Calculated properties

Within transition-state theory on RPBE//r²SCAN+rVV10, the reaction SiH2CH3* + H* → SiH2* + CH4(g) (elimination from an adsorbed fragment; the group's CH3 leaves with the other site's H) at neighbouring atoms of two dimers in one row (Si-SiH2CH3 and Si-H) on Si(001)-(2×1) with all other surface sites capped by H (2.36 nm² surface cell) (remark: not checked against measurements) is found to have a log10(k/s⁻¹) at 400 °C of -9.0, a log10(k/s⁻¹) at 600 °C of -4.1, a log10(k/s⁻¹) at 800 °C of -0.9 and a log10(k/s⁻¹) at 1000 °C of 1.2. The etch step (*O)2Si(CH3)2 + HF(g) + H2O(g) → (*O)2SiF(CH3) + CH4(g) + H2O(g) (HF replacing CH3, with H2O as the proton's relay) on a-SiO₂ (4.1 Si-CH₃/nm²) (cleavage of the 1.85 Å bond of the Si initially coordinated by O at 1.64 and 1.65 Å and C at 1.84 and 1.85 Å, cell area 1.45 nm²) was studied in transition-state theory on HSE06-D3(BJ)//r²SCAN+rVV10 with a ωB97M-V cluster correction (remark: r2SCAN+rVV10 missed its lab check on barriers; may include the release of crowding strain; one patch of a glass that a learned potential made; one site of one small amorphous model), where its log₁₀ of the surface reaction rate constant k (s⁻¹) from the adsorbed state at 25 °C equals -25.2, its log₁₀ of the surface reaction rate constant k (s⁻¹) from the adsorbed state at 250 °C equals -9.9 and its log₁₀ of the surface reaction rate constant k (s⁻¹) from the adsorbed state at 600 °C equals -1.9. Within transition-state theory on RPBE//r²SCAN+rVV10, the reaction Ge (second layer) + Si (top layer) → Ge (top layer) + Si (second layer) (direct exchange between the top two layers; the two bonded atoms swap places directly, with no adatom or vacancy to help) on adsorbate-free Si(001)-(2×1) strained biaxially by −3.0% in the surface plane (2.22 nm² surface cell) (remark: not checked against measurements; a bare dimer is flat rather than buckled in some state) is found to have a log10(k/s⁻¹) at 400 °C of 5.6, a log10(k/s⁻¹) at 600 °C of 7.4, a log10(k/s⁻¹) at 800 °C of 8.6 and a log10(k/s⁻¹) at 1000 °C of 9.4. Within transition-state theory on ωB97M-V//r²SCAN+rVV10 with a CCSD(T) cluster correction, the reaction N-H* + SiH(NMe2)3 → N-Si(NMe2)3* + H2 (first ligand exchange) on β-Si3N4(0001) with 6.0 NH2 and 6.0 NH per nm² (1.50 nm² cell) (remark: r2SCAN+rVV10 missed its lab check on barriers) is found to have a log10 k (s⁻¹) for barrier crossing from the adsorbed state, 100 °C of -15.1, a log10 k (s⁻¹) for barrier crossing from the adsorbed state, 200 °C of -9.3, a log10 k (s⁻¹) for barrier crossing from the adsorbed state, 300 °C of -5.5 and a log10 k (s⁻¹) for barrier crossing from the adsorbed state, 400 °C of -2.8.